the aqueous cleavage of the P-O bond of PO(OH)2-OPO(OH)2 (a cluster model of phosphosilicate glass) by H3PO4 (3 further explicit waters, etchant at 1 mol/L, associative path) was studied in ωB97M-V/SMD//B3LYP-D4 (remark: this method missed its lab check; the change with temperature is unreliable), where its Gibbs energy barrier at 80 °C (largest rise from the reactants or any minimum reached first) equals 103.7 kJ/mol, its log10 of the Eyring rate per bond in s⁻¹ (80 °C, 1 mol/L of etchant) equals -2.5, its Gibbs energy barrier at 160 °C (largest rise from the reactants or any minimum reached first) equals 113.2 kJ/mol and its log10 of the Eyring rate per bond in s⁻¹ (160 °C, 1 mol/L of etchant) equals -0.7.
An ordered monolayer of the carboxylic acid C13H10O2 (R-COOH → RCOO* + ½ H2, R = biphenyl-4-yl) on bare Pt(111) surface (3.75 molecules per square nanometre, with 1 in the computational cell) was studied in optB88-vdW on rev-vdW-DF2 geometries (remark: not checked against measurements), where its reaction energy per molecule (from the uncoated surface and the gas, negative if favourable) equals -1.09 eV.
Within BEEF-vdW on rev-vdW-DF2 geometries, an ordered monolayer of the carboxylic acid C9H18O2 (R-COOH → RCOO* + ½ H2, R = octyl) on bare Ni(111) surface (remark: not checked against measurements; a small difference, which magnifies errors) is found to have a reaction energy per added molecule (on going from 3.85 to 4.81 per nm², negative if favourable) of -1.1 eV and a reaction energy per added molecule (on going from 4.81 to 5.50 per nm², negative if favourable) of 0.8 eV.
A vacancy–oxygen defect pair (V_Ge–O_i) in diamond-cubic Ge [Fd-3m] (total magnetic moment 0 μB for q = 0 and 1 μB for q = -1) was studied in DD-r2SCAN, where its transition level above valence band (0/-1) equals 0.25 eV and its transition level below conduction band (0/-1) equals 0.46 eV.
A Zn atom (bonded to 4 O; 2.57 Å from the defect) at interstitial H (charge -1; as H on metal; nearest metals Ga at 1.6 Å, In at 2.2 Å, Zn at 2.6 Å, Zn at 2.7 Å and Ga at 3.6 Å) in amorphous phase of In-Ga-Zn-O with 1:1:2 cation stoichiometry was studied in HSE06 on r2SCAN geometries (remark: such values missed their lab check; a learned potential made the glass; usually not the lowest form at this charge; includes a lasting rearrangement of the glass), where its quadrupole coupling C_Q of ⁶⁷Zn equals -27.2 MHz.
Within rev-vdW-DF2, Cu(P(CH3)3)Cp adsorbed on Al-terminated θ-CuAl2(001) precovered with 3.3 (Cp) per nm² (cell cross-section 1.83 nm^2) (remark: this method missed its lab check on clean surfaces; the search may have missed a lower arrangement of the layer) is found to have a formation energy (against Cu(P(CH3)3)Cp(g)) of -0.71 eV.
Carbon substituting for tellurium (CTe) in zinc-blende ZnTe (q = -2, defect density 1×10²⁰ cm⁻³, without phonon-carrier scattering) was studied in PBEsol (partly with r2SCAN force constants) + T-matrix and Boltzmann transport (remark: the same calculation in r2SCAN missed its lab check on dopants that give free carriers; the defect's scattering is probably a little low), where its lattice thermal conductivity at 200 K equals 18.9 W/(m K), its lattice thermal conductivity at 400 K equals 10.5 W/(m K) and its lattice thermal conductivity at 600 K equals 6.88 W/(m K).
Within RPBE, Cu migration along the fcc Rh Σ11 (113)[1-10] symmetric tilt GB (remark: the same calculation in r2SCAN missed its lab check) is found to have an energy of the substitutional Cu above the most stable state of Cu there of 0.00 eV, an energy of the pair of substitutional Cu and a vacancy on Rh sites above the most stable state of Cu there of 1.39 eV and an energy of the Cu interstitial or interstitialcy above the most stable state of Cu there of 2.54 eV.
Rhodium substituting for germanium (RhGe) in rutile GeO2 [P42/mnm] (charge 0, spin 1/2, about D2h symmetry, nucleus: O with 3 Ge at 1.88 to 1.91 Å, 3.93 Å from the atom with the most spin, mean of 8 alike) was studied in DFT-HSE06, where its isotropic ¹⁷O hyperfine coupling a equals -0.62 MHz, its axial ¹⁷O hyperfine coupling b (A∥ = a + 2b) equals -0.59 MHz, its quadrupole coupling eQVzz/h of ¹⁷O equals 8.00 MHz, its field-gradient asymmetry η equals 0.09, its net spin on the atom (in its Voronoi cell) equals 0.002 electrons and its net p spin on the atom (in its PAW sphere) equals 0.002 electrons.
Within DFT-r2SCAN, an In atom (bonded to 5 O; 3.45 Å from the defect) at an O vacancy holding two H (charge 0; as two H on metals; the missing O was bonded to 3 In; nearest metals In at 1.9 Å, In at 2.1 Å, In at 2.3 Å, In at 3.1 Å and Ga at 3.4 Å) in amorphous In-Ga-Zn oxide (In:Ga:Zn = 2:1:1) (remark: such values missed their lab check, which had only other elements; a learned potential made the glass) is found to have a quadrupole coupling C_Q of ¹¹⁵In of -204 MHz and a field-gradient asymmetry η of 0.76.
Within DD-r2SCAN, Al on Hf's site next to Ta on Hf's site in HfZrO4 [Pc] (an ordered alloy, in its lowest form at each charge) (remark: not checked against measurements) is found to have a transition level above valence band (+1/0) of 1.33 eV, a pressure coefficient of the transition level's height above the valence band (+1/0) of -3 meV/GPa and a pressure coefficient of the transition level's depth below the conduction band (+1/0) of 16 meV/GPa.
Within DFT-HSE06, a strontium–copper defect pair (Sr_Hf–Cu_i) in monoclinic HfO2 (charge +2, spin 1/2, about C1 symmetry, nucleus: Hf with 7 O at 2.01 to 2.45 Å, 2.04 Å from the atom with the most spin) (remark: the isotropic part lacks core polarization) is found to have a principal ¹⁷⁷Hf hyperfine value (smallest in size) of -22.2 MHz, a principal ¹⁷⁷Hf hyperfine value (middle in size) of -23.4 MHz and a principal ¹⁷⁷Hf hyperfine value (largest in size) of -25.8 MHz.
A fluorine–vacancy defect pair (F_i–V_Zr) in Al3 Zr1 [I4/mmm] (D0₂₃ structure) was studied in PBEsol + defect scattering theory (remark: not checked against measurements), where its residual resistivity in the dilute limit (averaged over directions) equals 61.8 μΩ cm per at.%.
One impact of a neutral 75 eV Ar atom on Si(100)-(2×1) surface with all dimers doubly occupied by F (one per dimer atom) (perpendicular impact 0.1 Å from the topmost atom (F), trajectory 0.11 Å from F at +1.5 Å relative to the top and 0.60 Å from Si at the top, substrate T = 0 K) was studied in r2SCAN molecular dynamics (remark: one trajectory, not a mean), where its closest approach of the projectile to any F atom equals 1.13 Å, its closest approach of the projectile to any Si atom equals 2.31 Å, its greatest recoil energy of any of the slab's Si atoms equals 27.56 eV and its greatest recoil energy of any of the slab's F atoms equals 39.34 eV.
Within PW6B95-D3(BJ)//ωB97X-D3(BJ), the gas-phase OA reaction Rh(C2H4)2(acac) + CH3OH ⟶ RhH(C2H4)2(CH3O)(acac) (acac: acetylacetonate) (remark: the same calculation in ωB97M-V missed its lab check on activation energies) is found to have an activation enthalpy at 298 K (from separated reactants, singlet path) of 165.2 kJ/mol.
Within transition-state theory on RPBE//r2SCAN+rVV10, the etch step (*O)2SiF2 + NF3(g) → (*O)SiF3 + *ONF2 (NF3 breaking the Si-O back bond) on amorphous SiO2 with 4.1 F per nm² (at the Si that starts bonded to F at 1.56, F at 1.58, O at 1.60 and O at 1.61 Å, whose 1.61 Å bond breaks, 1.45 nm² cell) (remark: r2SCAN+rVV10 missed its lab check on barriers; a lower path may exist; one patch of a glass that a learned potential made; one site of one small amorphous model; the surface is metastable, as it has a lower form) is found to have a log10 of the rate of crossing the barrier in s⁻¹ (from the gas at 1 Torr, per free site, 25 °C) of -34.8, a log10 of the rate of crossing the barrier in s⁻¹ (from the gas at 1 Torr, per free site, 250 °C) of -18.8 and a log10 of the rate of crossing the barrier in s⁻¹ (from the gas at 1 Torr, per free site, 600 °C) of -10.0.
normal-density amorphous SiO2 prepared by bond switching with a single Co interstitial (charge state q = +1, arithmetic mean over cells) was studied in DD-PBE0 on r2SCAN geometries (remark: not checked against measurements; the glass is a bond-switching model), where its barrier to migrate 10 Å from its lowest site equals 0.86 eV.
An O atom (bonded to 2 Si at 1.62 to 1.65 Å with an angle of 139°; 4.0 Å from the defect's centre; at the interface) at a Si dangling bond (backed by three Si, a centre of the Pb family) (charge +1; 2.0 Å into the Si from the interface) in a stack of (111)Si/SiO2 structure (model no. 2) was studied in DFT-HSE06 (remark: one small model of the interface), where its intrinsic-atomic-orbital (IAO) charge of O (ground state) equals -0.90 e.
RuCl2(CO)3* dissociation into RuCl2(CO)2* and CO* on Zn-precovered Ru(0001) (15.7 Zn/nm²) (cell cross-section 1.02 nm^2) was studied in RPBE//rev-vdW-DF2, where its energy of the transition state relative to the gas-phase reactant equals 0.70 eV and its energy of the transition state less that on the clean surface, both relative to the gas equals 3.20 eV.
polar orthorhombic (Pca21) HfO2 with La on 6.25% of the cation sites, compensating vacancies on 1.56% of the O sites and uncompensated vacancies on 3.12% of the O sites (stress-free, one quasi-random Hf30La2O61 cell, uniform polarization reversal through the tetragonal structure) was studied in DFT-PBEsol (remark: not checked against measurements; an electronic state is unsure; the tetragonal structure is distorted), where its switching barrier equals 85.3 meV per formula unit and its energy of the reversed state relative to the start, with the dopants left in place equals 56.5 meV per formula unit.
Within DD-PBE0 on HSE06 geometries, a manganese–zinc defect pair (MnGa–ZnGa) in wurtzite GaN (Q = 0, S = 3/2, point group ~Cs) is found to have a net spin on all the Ga atoms of 0.10 electrons, a net spin on all the Mn atoms of 2.99 electrons, a net spin on all the N atoms of -0.10 electrons and a net spin on all the Zn atoms of 0.00 electrons.
Within rev-vdW-DF2, the reaction NiCp(NO)* → Ni(NO)* + (Cp)* on Ni/Si-terminated NiSi(111) precovered with 2.6 N(CH3)2 per nm² (1.16 nm² cell) (remark: this method missed its lab check on clean surfaces' barriers; the layer rearranges into a higher form than its reference, and a lower one may exist; an adsorbed state may be short-lived; the path may rise further; only an estimate, as no saddle converged) is found to have an activation barrier from the adsorbed reactant of 1.52 eV.
The etch step *TaBr2 + *Br → TaBr3(g) (the Ta is an adatom, and takes Br from the terrace) on Ta(110) with 3.3×10¹⁴ Br/cm² on its terrace (1.23 nm^2 surface supercell) was studied in r2SCAN+rVV10 (remark: not checked against measurements; other bonds change too), where its reaction energy (to the adsorbed products, before desorption) equals 0.86 eV.
Within r2SCAN+rVV10, H2/H:4H-SiC(0001), with each top-layer Si bonded to a single H (adsorbed without dissociation, 1.02/nm²) (remark: not checked against measurements) is found to have an adsorption energy (negative if bound) of -0.02 eV.
Within DFT (LDA), a bilayer of ZrSSe (S-Zr-Se from the bottom) on ZrSSe (Se-Zr-S from the bottom) in AcB AcB stacking (site letters run upward through the stack, cations lowercase and anions uppercase) (remark: not checked against measurements) is found to have a valence band maximum relative to the vacuum above of -5.912 eV and a conduction band minimum relative to the vacuum above of -5.536 eV.
Sn-doped antipolar orthorhombic Pbca HfO2 with 6.25% of the cation sites occupied by Sn (coherent with the (001) plane of the polar phase at +2% biaxial strain, in its own most stable orientation, one SQS supercell (Hf30Sn2O64)) was studied in DFT (LDA) (remark: not checked against measurements), where its calculated band gap (counting any defect levels) equals 3.8 eV.
Within G0W0@ωB97X-D3(BJ)//ωB97X-D3(BJ), gaseous Cu(NEtMe) (name: (ethylmethylamido)copper) (remark: not checked against measurements) is found to have a binding energy of occupied level 1 (counted from the highest, with levels of like energy grouped) of 7.0 eV, a binding energy of occupied level 2 (counted from the highest, with levels of like energy grouped) of 8.8 eV, a binding energy of occupied level 3 (counted from the highest, with levels of like energy grouped) of 10.1 eV, a binding energy of occupied level 4 (counted from the highest, with levels of like energy grouped) of 10.3 eV, a binding energy of occupied level 5 (counted from the highest, with levels of like energy grouped) of 11.2 eV and a binding energy of occupied level 6 (counted from the highest, with levels of like energy grouped) of 11.9 eV.
Within harmonic transition-state theory on RPBE//rev-vdW-DF2, the reaction Co(iPr-dad)* → Co(CH3CH(CH3)NCHCNCH(CH3)CH3)* + H* on Co/Si-terminated CoSi2(110) (iPr-dad: 1,4-diisopropyl-1,4-diazabutadiene) (remark: the barrier may be too low, as DFT didn't follow the whole path; the barrier may be far too high, as the path may not begin at the reactant's lowest pose) is found to have a log10 of the forward rate constant in s⁻¹ (200 °C) of 8.2, a log10 of the forward rate constant in s⁻¹ (300 °C) of 9.2, a log10 of the forward rate constant in s⁻¹ (400 °C) of 10.0 and a log10 of the backward rate constant in s⁻¹ (300 °C, per site at unit coverages) of 7.8.
The reaction Si-O + NH3 → Si-NH2 + H-O of one molecule with one Si-O bond in borosilicate glass (BSG) with 4 B atoms per 15 Si atoms (Si30B8O72 cell) (single typical site: bond length 1.61 Å, Si under attack with 4 O neighbors, departing O with 2 Si neighbors and a bond angle of 148°) was studied in PBE0-D3(BJ) on r2SCAN+rVV10 geometries (remark: barely checked against measurements; the glass is a bond-switching model; probably about 0.2 eV too low, to judge by coupled cluster on molecules), where its transition-state energy (relative to the free gas and the empty glass) equals 1.53 eV and its activation barrier (from the molecule's lowest state beside the bond) equals 1.95 eV.
a single SnS2 sheet on a polar monolayer Al2Se3 substrate of the α-In2Se3 structure type (1×1/1×1 stack, matching strain applied to the polar layer, its polarization P switched away → toward SnS2) was studied in optB86b-vdW (remark: not checked against measurements; rough, as the gap is nearly or fully closed; sensitive to the choice of valence shells), where its change in energy equals -0.94 meV/Å².
Carbon substituting for oxygen (CO) in periclase (MgO) (total magnetic moment 1 μB for q = +5 and 0 μB for q = +4) was studied in DD-r2SCAN (remark: it has rearranged away from the named sites; one charge is never the lowest (negative U); an unsure charge correction; such barriers missed their lab check, and real ones can be far lower), where its classical capture barrier from the configuration-coordinate curves (hole capture at charge +4) equals 0.07 eV and its Marcus capture barrier (hole capture at charge +4) equals 0.07 eV.
Within ωB97M-V/SMD//B3LYP-D4 with 12 explicit outer waters and a learned potential's vibrations, the aqueous conversion of [Ti(C2H4NO2)(OH)(H2O)3]²⁺ (octahedral, singlet, ligand bound by 1 O on N and 1 carbonyl O, protonated at amide N) to [Ti(C2H4NO2)(OH)(H2O)4]²⁺ (pentagonal bipyramidal, singlet, ligand bound by 1 O on N and 1 carbonyl O, protonated at amide N) (balanced by liquid water; ligand, in any protonation state: acetohydroxamate) (remark: not checked against measurements; unsure by about 10 kJ/mol) is found to have a standard Gibbs energy change at 25 °C of 26.0 kJ/mol.